First-principles data

Task: estimate the transition-state theory on rev-vdW-DF2//r2SCAN+rVV10 result for the reaction Si-H* + SiHCl3 → Si-SiHCl2* + HCl (ligand exchange on a hydrogen-ended surface) on Si(100)-(2×1):H, one H per surface dimer atom (A = 1.18 nm² per surface cell) (remark: not checked against measurements).
Answer: log10 of the rate constant in s⁻¹ from the adsorbed state at 300 °C -2.6 and log10 of the rate constant in s⁻¹ from the adsorbed state at 400 °C -0.3

Task: estimate the transition-state theory on RPBE//r2SCAN+rVV10 result for the etch step (*O)3Ge(OH) + HF(g) + H2O(g) → (*O)3GeF + H2O(g) + H2O(g) (HF replacing OH, with H2O as the proton's relay; Ge in place of the reacting Si atom) on SiO₂(101) surface in the α-cristobalite phase with a silanol number of 4.9 OH/nm² (single silanols) (simulation cell of 1.63 nm²) (remark: r2SCAN+rVV10 missed its lab check on barriers; a lower path may exist; the products lie above the transition state).
Answer: log10 of the rate constant in s⁻¹ for reaction from the adsorbed state at 25 °C -2.3, log10 of the rate constant in s⁻¹ for reaction from the adsorbed state at 250 °C 3.8 and log10 of the rate constant in s⁻¹ for reaction from the adsorbed state at 600 °C 7.0

Task: estimate the transition-state theory on RPBE//r2SCAN+rVV10 result for the reaction BH3(g) → BH2* + H* (dissociative adsorption) at neighbouring atoms of two dimers in one row (bare Ge and bare Ge) on unpassivated, adsorbate-free Ge(001) surface, 2×1 (A = 2.56 nm² per surface cell) (remark: r2SCAN+rVV10 missed its lab check on barriers).
Answer: log10 of the rate constant in s⁻¹ from the adsorbed state at 300 °C 7.7, log10 of the rate constant in s⁻¹ from the adsorbed state at 400 °C 8.5 and log10 of the rate constant in s⁻¹ from the adsorbed state at 500 °C 9.1

Task: estimate the transition-state theory on r2SCAN+rVV10 result for the reaction H* + H* → H2(g) (recombinative desorption) at neighbouring atoms of two dimers in one row (Si-H and Si-H) on otherwise clean Si(001)-2×1 with one C atom in the nearest like top site not bonded to the site (A = 2.36 nm² per surface cell) (remark: this method missed its lab check on barriers; a bare dimer is flat rather than buckled in some state; a state with two lone dangling bonds may have a lower, spin-polarized form).
Answer: log10(k/s⁻¹) at 400 °C -2.7, log10(k/s⁻¹) at 600 °C 1.1, log10(k/s⁻¹) at 800 °C 3.5 and log10(k/s⁻¹) at 1000 °C 5.2